First-principles data

| Compound | System | Method | Remark | Onset energy of the oxygen K-edge NEXAFS spectrum at the 0.25 Mb level [eV] | O K-edge XAS centroid (528–548 eV) [eV] | Position of the 1st of 2 absorption peaks at the O K edge [eV] | E_peak (O K-edge XAS, 2nd of 2 peaks) [eV] |
|---|---|---|---|---|---|---|---|
| low-density amorphous InGaZnO4 (5.24 g/cm³) | O atom (of a hydroxyl; neighbours Ga at 1.88 Å (which has 4 O), Zn at 1.93 Å (4 O); H at 1.005 Å; 1.0 Å from the defect) at interstitial H (charge +1; as a hydroxyl; nearest metals Ga at 2.5 Å, Zn at 2.5 Å, Zn at 2.9 Å, In at 3.1 Å and In at 3.4 Å), broadening width 1 eV, energies corrected to reproduce the experimental peak in ZnO | r2SCAN with half a core hole | such values missed their lab check; a learned potential made the glass | 534.16 | 540.39 | 536.8 | 541.0 |